DFT results

1. clean GaN(0001)-2×2 with Ga adatoms, neutral In atom on Ga's site, 1.05 nm² cell: HSE06-D3(BJ)//r2SCAN+rVV10 (remark: r2SCAN+rVV10 missed its lab check) segregation energy from the fifth atomic layer to an adatom's place (negative if favourable) -1.31 eV, segregation energy from the fifth atomic layer to the top atomic layer (a site that bears an adatom) (negative if favourable) -0.77 eV, segregation energy from the fifth atomic layer to the top atomic layer (a threefold site) (negative if favourable) -0.47 eV, segregation energy E_seg in the third atomic layer relative to the fifth (negative if favourable) 0.02 eV